DFT results

DFT (r2SCAN) gives Fe2NiCu in P4mm an average Bader charge of Fe of 0.16 e, an average Bader charge of Ni of -0.20 e and an average Bader charge of Cu of -0.12 e. DFT (r2SCAN) gives SrCrOsO6 in P312 an unsigned on-site spin magnetic moment (Cr, w/ SOC) of 2.02 μ_B and an unsigned on-site spin magnetic moment (Os, w/ SOC) of 0.72 μ_B. DFT (r2SCAN) gives CaYPd4 in F-43m a 11 component of the elastic stiffness tensor in Voigt notation of 156 GPa, a 12 component of the elastic stiffness tensor in Voigt notation of 98.2 GPa and a 44 component of the elastic stiffness tensor in Voigt notation of 51.7 GPa. DFT (r2SCAN) predicts that intermetallic Y6Ru5Ag in Immm, No. 71 has an avg. Im ε_inter for λ from 800 to 2500 nm of 30. r2SCAN+rVV10 predicts that C6H4O2N2 in P-1 has a mean Bader basin volume V_Bader of C of 9.9 Å³, a mean Bader basin volume V_Bader of H of 6.4 Å³, a mean Bader basin volume V_Bader of O of 15.0 Å³ and a mean Bader basin volume V_Bader of N of 12.0 Å³. r2SCAN+rVV10 predicts that BaAu2SiS4 in I222, No. 23 has a principal EFG component Vzz at the S site of -10.7 ×10²¹ V/m², a ηQ(S) of 0.71, an absolute value of eQV_zz/h at the sulfur nucleus of 18.0 MHz and a position of the highest-frequency peak in the sulfur NQR spectrum of 9.71 MHz. DFT (r2SCAN) gives BaGeOF4 in Pbcm, No. 57 a shear modulus G of 27.7 GPa, a Young's modulus E of 73.4 GPa, a Poisson's ratio ν of 0.32, a theoretical density of 5.31 g/cm3, a K of 67.3 GPa and a universal anisotropy of 1.8. DFT (r2SCAN) predicts that lanthanum iridium germanide (La3Ir2Ge3) in Cmcm, No. 63 has a mean atomic volume of 23.1 Å³ per atom.